First-principles data

At the HSE12s level, a (001) film of In2Se (about 9 Å thick, with Ag for the outermost In) (remark: doubtful) shows a work function of 4.74 eV.
At the r2SCAN+SOC level, a (001)-oriented surface of La₃Zn₂ (I4/mmm) (9.5 Å film) shows a calculated band gap of 0.00 eV.
At the HSE06 hybrid DFT level, AuCu₂GaTe₄ (I4̄2m) shows a density of states within about 0.4 eV of the Fermi level of 0.464 states/eV per atom.
At the MGGAC level, a (100)-oriented surface of Ru₂Si (C2/m) (14.6 Å film) shows a work function of 4.12 eV.
At the r2SCAN meta-GGA level, a neutral Pd-on-Si antisite (site 1 of 3) in Sr2Pt3PdSi4 (P-4m2) (30-atom cell) shows a density of states within about 0.4 eV of the Fermi level of 0.480 states/eV per atom.
According to HSE06 hybrid DFT, a (101) film of RuIrCu (about 10 Å thick, with Rh for the outermost Cu) has a work function of 4.77 eV.
According to r2SCAN meta-GGA, Zr₄ZnIn (C2/m) has a lattice constant a of 10.67 Å, a lattice constant b of 3.816 Å, a lattice constant c of 6.638 Å, a density of 7.040 g/cm³, a mean distance to the nearest neighbour of 2.972 Å and a β of the conventional cell of 108.0 °.
At the HSE06 hybrid DFT level, a (100)-oriented surface of Ti₂RuCoSi₂ (Pmn2₁) (7.6 Å film) shows a density of states within about 0.2 eV of the Fermi level of 0.446 states/eV per atom.
According to r2SCAN meta-GGA, P substituting for Te (site 2 of 5) in La4SbTe7 (P-4m2) (1 in 14) has a density of states within about 0.4 eV of the Fermi level of 0.183 states/eV per atom.
According to DFT-LDA, a (100)-oriented surface of Zn₂In₃ (P4/mbm) (10.8 Å film) (remark: doubtful) has a density of states within about 0.2 eV of the Fermi level of 0.414 states/eV per atom.
According to HISS, the (010) surface of YHOSe (P21/m) (5.9 Å film) has an electron affinity of 1.95 eV.
According to HSE06 hybrid DFT, Br(I) in Cr₂Se₂ClI (Pmm2) (1 in 4) has a calculated widest gap near the Fermi level of 1.023 eV, a calculated gap between filled and empty levels of 1.023 eV, a net spin moment of the cell of 24 μB and a largest spin moment on one atom of 3.100 μB.